{"formula": "(001) W2Mo surface", "sg": "I4/mmm", "case": "thickness t = 9.4 Å", "xc": "BLYP", "remark": "doubtful: it includes the strain energy of another functional's geometry", "surface energy σ [J m-2]": 3.32}
{"formula": "rutile CrO2", "sg": "P42/mnm", "case": "(100) surface, 8.8 Å film", "xc": "PET-OMat-S (machine-learned potential)", "surface energy σ [J m-2]": 1.21}
{"formula": "(0001) ilmenite-type ZnTiO3 surface", "case": "thickness t = 13.8 Å", "xc": "r2SCAN meta-GGA", "surface energy σ [J m-2]": 0.73}
{"formula": "(11-20) Mg2Zn2S3Se surface", "sg": "P3m1", "case": "thickness t = 7.9 Å", "xc": "SevenNet-l3i5 (machine-learned potential)", "surface energy σ [J m-2]": 0.46}